The reaction [CHO2]* + Ru(tmm)(CO)3 → [CHO2]Ru(tmm)(CO)2* + CO (Ru(tmm)(CO)3 = tricarbonyl(trimethylenemethane)ruthenium) at a full inhibitor layer of HCOOH (bound by HCOOH + OH* → CHO2* + H2O; 4.1 per nm²), less one molecule per cell, on a-SiO2 with a surface OH coverage of 4.1 per nm² (surface cell area 1.45 nm²) was studied in r2SCAN+rVV10 (remark: an unconfirmed saddle; one patch of a glass that a learned potential made; the slab has a lower form), where its Ru–O distance between the reacting atoms in the transition state equals 2.66 Å and its Ru–C distance between the reacting atoms in the transition state equals 2.68 Å.